First-principles data

* [Cd(C₃H₃O₄)(H₂O)₅]⁺ in aqueous solution, octahedral, singlet, ligand bound by 1 carboxyl O, protonated at carboxyl O; ligand, in any protonation state: malonate: ωB97M-V/SMD//B3LYP-D4 with no outer waters Cd–O(carboxy) WBI 0.13, smallest Cd–O(water) Wiberg bond index (WBI) 0.10, highest WBI among the Cd–H2O bonds 0.11